Calculated properties

Y3Au2In (P4/mmm)
functional: DFT (r2SCAN)
resistivity times mean free path along worst axis: 17.1 ×10⁻¹⁶ Ω m²